Computed values

amorphous InGaZnO₄, Zn atom (bonded to 4 O; 3.61 Å from the defect) at an O vacancy holding one H (charge -1; as H on metal; the missing O was bonded to 2 Ga and 1 Zn; nearest metals Ga at 1.6 Å, Zn at 1.6 Å, Ga at 1.9 Å, Zn at 3.6 Å and Ga at 3.8 Å)
functional: r2SCAN
remark: such values missed their lab check; a learned potential made the glass; metals trap two of the electrons, and in HSE06 such forms are almost never as stable as charge +1; includes a lasting rearrangement of the glass
⁶⁷Zn NQCC (C_Q): 17.2 MHz
EFG tensor asymmetry: 0.75

amorphous In-Ga-Zn oxide (In:Ga:Zn = 1:3:6), Zn atom (bonded to 5 O; 3.56 Å from the defect) at an O vacancy holding one H (charge +1; as H on metal; the missing O was bonded to 1 In, 1 Ga and 2 Zn; nearest metals Ga at 1.9 Å, Zn at 2.0 Å, Zn at 2.4 Å, In at 2.8 Å and Zn at 3.6 Å)
functional: LAK on r2SCAN geometries
remark: such values missed their lab check; a learned potential made the glass
⁶⁷Zn NQCC (C_Q): -14.0 MHz

a-InGaZnO (In:Ga:Zn = 1:1:4), Zn atom (bonded to 4 O at 1.88 to 2.08 Å), pristine, quenched model 3
functional: r2SCAN
remark: such values missed their lab check; a learned potential made the glass
⁶⁷Zn NQCC (C_Q): -24.5 MHz
EFG tensor asymmetry: 0.65